First-principles data

At the r2SCAN+D3(BJ)-ATM level, AgGaCl3Br [P1] shows an ε<sub>∞</sub> (isotropic average) of 2.894 and a zero-frequency electronic refractive index (directional average) of 1.701.